Sr2CaYTe4 (P2/m) | r²SCAN+rVV10 | elastic stiffness constant C11: 79.2 GPa | elastic stiffness constant C12: 22.5 GPa | elastic stiffness constant C13: 32.3 GPa | elastic stiffness constant C22: 79.3 GPa | elastic stiffness constant C23: 33.4 GPa | elastic stiffness constant C33: 70.4 GPa
alpha-triphosphorus pentanitride (C2/c) | r²SCAN | elastic stiffness constant C46: -33.7 GPa
Fe4Ni (Fmmm) | r²SCAN | elastic stiffness constant C11: 189 GPa | elastic stiffness constant C12: 166 GPa | elastic stiffness constant C13: 175 GPa | elastic stiffness constant C22: 262 GPa | elastic stiffness constant C23: 105 GPa | elastic stiffness constant C33: 299 GPa
α-BaAl2Ge2 | r²SCAN | elastic stiffness constant C11: 90.9 GPa | elastic stiffness constant C12: 34.8 GPa | elastic stiffness constant C13: 33.8 GPa | elastic stiffness constant C22: 114 GPa | elastic stiffness constant C23: 28.8 GPa | elastic stiffness constant C33: 127 GPa
BaTiV2O8 (C2/m) | r²SCAN | elastic stiffness constant C44: 39.2 GPa | elastic stiffness constant C55: 25.8 GPa | elastic stiffness constant C66: 35.2 GPa | elastic stiffness constant C15: -18.7 GPa | elastic stiffness constant C25: -10.6 GPa | elastic stiffness constant C35: -4.1 GPa
C5H10N2O2 (P21/c) | r²SCAN+rVV10 | elastic stiffness constant C11: 27.8 GPa | elastic stiffness constant C12: 6.7 GPa | elastic stiffness constant C13: 9.6 GPa | elastic stiffness constant C22: 45.8 GPa | elastic stiffness constant C23: 5.7 GPa | elastic stiffness constant C33: 23.6 GPa
Y2NiSi3 (Fmmm) | r²SCAN | elastic stiffness constant C11: 260 GPa | elastic stiffness constant C12: 48.3 GPa | elastic stiffness constant C13: 75.5 GPa | elastic stiffness constant C22: 169 GPa | elastic stiffness constant C23: 47.3 GPa | elastic stiffness constant C33: 263 GPa
Mn3F8 (Cc) | r²SCAN+U+rVV10 | elastic stiffness constant C44: 11.0 GPa | elastic stiffness constant C55: 11.9 GPa | elastic stiffness constant C66: 27.3 GPa | elastic stiffness constant C15: -0.4 GPa | elastic stiffness constant C25: -2.2 GPa | elastic stiffness constant C35: 1.2 GPa
ZnBeSe2 (Pmc21) | r²SCAN | elastic stiffness constant C44: 34.4 GPa | elastic stiffness constant C55: 33.5 GPa | elastic stiffness constant C66: 38.3 GPa
PdAg5Au4 (P4/mmm) | r²SCAN | elastic stiffness constant C11: 175 GPa | elastic stiffness constant C12: 95.4 GPa | elastic stiffness constant C13: 120 GPa | elastic stiffness constant C33: 153 GPa | elastic stiffness constant C44: 45.0 GPa | elastic stiffness constant C66: 20.1 GPa
foordite (tin niobate) | r²SCAN | elastic stiffness constant C46: 8.1 GPa
LiAlH4 (lithium aluminum hydride) (I41/a) | r²SCAN+rVV10 | elastic stiffness constant C11: 64.9 GPa | elastic stiffness constant C12: 11.3 GPa | elastic stiffness constant C13: 10.4 GPa | elastic stiffness constant C33: 44.4 GPa | elastic stiffness constant C44: 12.6 GPa | elastic stiffness constant C66: 18.4 GPa
BiMnO(PO4) (P-1) | r²SCAN+U | elastic stiffness constant C24: 5.4 GPa | elastic stiffness constant C25: 8.2 GPa | elastic stiffness constant C26: 5.1 GPa | elastic stiffness constant C34: 1.1 GPa | elastic stiffness constant C35: -18.7 GPa | elastic stiffness constant C36: 15.5 GPa
Ba2GaSbO (P21/m) | r²SCAN+rVV10 | elastic stiffness constant C46: 4.5 GPa
SrBr2 (strontium bromide) (Pnma) | r²SCAN+rVV10 | elastic stiffness constant C11: 39.7 GPa | elastic stiffness constant C12: 15.6 GPa | elastic stiffness constant C13: 17.2 GPa | elastic stiffness constant C22: 32.3 GPa | elastic stiffness constant C23: 14.7 GPa | elastic stiffness constant C33: 44.8 GPa
CrNi4 (I4/m) | r²SCAN | elastic stiffness constant C16: -39.3 GPa